Calculated properties

[HSE06] Cu2Hg0.5Mn0.5SiS4 in Pmn21, random alloy: calculated band gap = 2.06 eV
[r2SCAN] Hf0.75V0.25O2 in P21/c, random alloy: mean sizes of spin moments in atomic spheres (V) = 0.77 μB
[r2SCAN] B2MgO6Sr2 in C2/m, (001) facet, terminated by Sr over 2 O, from the bulk band edges: ionization potential = 4.33 eV
[r2SCAN] GaO9P3 in P2_1/c, (011) facet, terminated by a half layer of Ga2O6 over P: outer atoms move out from slab middle (Ga) = -0.58 Å